First-principles data

[HSE06 on r2SCAN geometries] amorphous multicomponent oxide with In, Ga and Zn cations in a mole ratio of 1:3:2, Ga atom (bonded to 4 O; 2.53 Å from the defect) at interstitial H (charge +1; as a hydroxyl; nearest metals Ga at 2.4 Å, Ga at 2.5 Å, Ga at 2.5 Å, Zn at 2.6 Å and In at 3.1 Å) (remark: such values missed their lab check; a learned potential made the glass; the sign means little, as η is near 1): ⁷¹Ga C_Q = -21.2 MHz
[LAK on r2SCAN geometries] amorphous gallium-zinc oxide (2:1 Ga:Zn), Ga atom (bonded to 4 O; 2.76 Å from the defect) at an O vacancy holding one H (charge +1; as H on metal; the missing O was bonded to 3 Ga; nearest metals Ga at 1.8 Å, Ga at 1.9 Å, Ga at 2.8 Å, Ga at 3.5 Å and Ga at 3.7 Å) (remark: such values missed their lab check; a learned potential made the glass; includes a lasting rearrangement of the glass): ⁷¹Ga C_Q = 14.5 MHz
[LAK on r2SCAN geometries] amorphous In-Ga-Zn oxide (In:Ga:Zn = 1:3:6), Ga atom (with a share of the trapped electrons; neighbours O at 1.91, 1.93 and 1.96 Å; nearest metal Zn at 2.55 Å; 1.65 Å from the defect) at an O vacancy with one H 2.5 Å away (charge -1; as H on metal; the missing O was bonded to 1 Ga and 2 Zn; the metals nearest to the vacant site are Zn at 1.3 Å, Ga at 1.7 Å, Ga at 2.8 Å, Zn at 2.9 Å and Zn at 3.4 Å) (remark: such values missed their lab check; a learned potential made the glass; metals trap two of the electrons, and in HSE06 such forms are almost never as stable as charge +1): ⁷¹Ga C_Q = -27.2 MHz, η_Q = 0.30
[LAK on r2SCAN geometries] amorphous multicomponent oxide with In, Ga and Zn cations in a mole ratio of 1:4:1, Ga atom (bonded to 5 O; 3.47 Å from the defect) at an O vacancy holding two H (charge 0; as two H on metals; the missing O was bonded to 1 In, 1 Ga and 1 Zn; nearest metals Ga at 1.7 Å, Zn at 2.1 Å, In at 2.3 Å, Ga at 3.3 Å and Ga at 3.7 Å) (remark: such values missed their lab check; a learned potential made the glass): ⁷¹Ga C_Q = 23.7 MHz
[LAK on r2SCAN geometries] amorphous multicomponent oxide with In, Ga and Zn cations in a mole ratio of 3:1:2, Ga atom (bonded to 5 O; 3.90 Å from the defect) at an O vacancy with one H 3.3 Å away (charge -1; as H on metal; the missing O was bonded to 3 In and 1 Zn; the metals nearest to the vacant site are In at 1.7 Å, In at 2.1 Å, In at 2.5 Å, In at 2.7 Å and Zn at 3.7 Å) (remark: such values missed their lab check; a learned potential made the glass; it may ionize in a larger cell; metals trap two of the electrons, and in HSE06 such forms are almost never as stable as charge +1): ⁷¹Ga C_Q = -20.2 MHz
[DFT (r2SCAN)] amorphous indium-gallium oxide (1:2 In:Ga), Ga atom (bonded to 5 O; 3.60 Å from the defect) at an O vacancy (charge +2; the missing O was bonded to 2 In and 1 Ga; nearest metals In at 1.6 Å, Ga at 2.6 Å, In at 2.6 Å, Ga at 3.1 Å and Ga at 3.6 Å) (remark: such values missed their lab check; a learned potential made the glass; includes a lasting rearrangement of the glass): ⁷¹Ga C_Q = -11.6 MHz, η_Q = 0.54
[LAK on r2SCAN geometries] amorphous gallium-zinc oxide (1:1 Ga:Zn), Ga atom (bonded to 4 O; 3.45 Å from the defect) at interstitial H (charge +1; as a hydroxyl; nearest metals Zn at 2.4 Å, Zn at 2.4 Å, Zn at 2.6 Å, Ga at 2.7 Å and Zn at 2.7 Å) (remark: such values missed their lab check; a learned potential made the glass; includes a lasting rearrangement of the glass): ⁷¹Ga C_Q = -20.5 MHz
[DFT (r2SCAN)] InGaZnO4 in the amorphous phase, Ga atom (bonded to 5 O; 3.01 Å from the defect) at an O vacancy with one H 2.3 Å away (charge -1; as H on metal; the missing O was bonded to 1 In and 2 Ga; the metals nearest to the vacant site are Ga at 1.5 Å, Zn at 1.6 Å, Zn at 2.3 Å, Ga at 2.5 Å and Ga at 3.0 Å) (remark: such values missed their lab check; a learned potential made the glass; metals trap two of the electrons, and in HSE06 such forms are almost never as stable as charge +1): ⁷¹Ga C_Q = 14.0 MHz, η_Q = 0.34
[LAK on r2SCAN geometries] amorphous multicomponent oxide with In, Ga and Zn cations in a mole ratio of 5:1:6, Ga atom (bonded to 4 O; 2.92 Å from the defect) at interstitial H (charge -1; as a hydroxyl; nearest metals Zn at 2.6 Å, In at 2.7 Å, Ga at 2.8 Å, In at 2.9 Å and In at 2.9 Å) (remark: such values missed their lab check; a learned potential made the glass; it may ionize in a larger cell; metals trap two of the electrons, and in HSE06 such forms are almost never as stable as charge +1): ⁷¹Ga C_Q = -16.0 MHz
[LAK on r2SCAN geometries] Ga2O3 in the amorphous phase, Ga atom (bonded to 4 O; 3.34 Å from the defect) at interstitial H (charge -1; as a hydroxyl; nearest metals Ga at 2.4 Å, Ga at 2.5 Å, Ga at 2.7 Å, Ga at 3.3 Å and Ga at 3.3 Å) (remark: such values missed their lab check; a learned potential made the glass; metals trap two of the electrons; includes a lasting rearrangement of the glass): ⁷¹Ga C_Q = -19.2 MHz
[DFT (r2SCAN)] amorphous indium-gallium oxide (1:5 In:Ga), Ga atom (bonded to 4 O; 4.00 Å from the defect) at an O vacancy (charge +2; the missing O was bonded to 3 Ga; nearest metals Ga at 1.4 Å, Ga at 2.2 Å, Ga at 2.4 Å, Ga at 3.4 Å and Ga at 3.5 Å) (remark: such values missed their lab check; a learned potential made the glass; the structure isn't a minimum in HSE06; includes a lasting rearrangement of the glass): ⁷¹Ga C_Q = 28.4 MHz, η_Q = 0.37
[LAK on r2SCAN geometries] amorphous multicomponent oxide with In, Ga and Zn cations in a mole ratio of 3:2:1, Ga atom (bonded to 4 O; 3.96 Å from the defect) at interstitial H (charge -1; as H on metal; nearest metals Zn at 1.6 Å, In at 1.9 Å, In at 2.8 Å, Ga at 3.1 Å and In at 3.4 Å) (remark: such values missed their lab check; a learned potential made the glass; usually not the lowest form at this charge; includes a lasting rearrangement of the glass): ⁷¹Ga C_Q = 16.4 MHz
[HSE06 on r2SCAN geometries] amorphous gallium-zinc oxide (5:1 Ga:Zn), Ga atom (bonded to 4 O; 3.74 Å from the defect) at interstitial H (charge -1; as H on metal; nearest metals Zn at 1.7 Å, Ga at 1.7 Å, Zn at 2.8 Å, Ga at 3.1 Å and Ga at 3.1 Å) (remark: such values missed their lab check; a learned potential made the glass; usually not the lowest form at this charge): ⁷¹Ga C_Q = 10.3 MHz
[r2SCAN with semicore states] amorphous multicomponent oxide with In, Ga and Zn cations in a mole ratio of 1:2:1, Ga atom (bonded to 4 O at 1.85 to 1.91 Å), no defects, quench #8 (remark: such values missed their lab check; a learned potential made the glass): ⁷¹Ga C_Q = -16.3 MHz
[DFT (r2SCAN)] amorphous multicomponent oxide with In, Ga and Zn cations in a mole ratio of 2:3:1, Ga atom (bonded to 5 O; 2.46 Å from the defect) at interstitial H (charge +1; as a hydroxyl; nearest metals Ga at 2.4 Å, Ga at 2.5 Å, Ga at 3.2 Å, Ga at 3.2 Å and In at 3.5 Å) (remark: such values missed their lab check; a learned potential made the glass; includes a lasting rearrangement of the glass; the sign means little, as η is near 1): ⁷¹Ga C_Q = -15.8 MHz, η_Q = 0.94
[r2SCAN with semicore states] amorphous indium-gallium oxide (1:1 In:Ga), Ga atom (bonded to 5 O at 1.88 to 2.27 Å), no defects, quench #7 (remark: such values missed their lab check; a learned potential made the glass): ⁷¹Ga C_Q = -18.6 MHz
[DFT (r2SCAN)] amorphous multicomponent oxide with In, Ga and Zn cations in a mole ratio of 1:1:2, Ga atom (bonded to 4 O; 3.63 Å from the defect) at an O vacancy (charge +2; the missing O was bonded to 4 Zn; nearest metals Zn at 2.2 Å, Zn at 2.5 Å, Zn at 2.6 Å, Ga at 3.3 Å and Ga at 3.6 Å) (remark: such values missed their lab check; a learned potential made the glass): ⁷¹Ga C_Q = 8.5 MHz, η_Q = 0.86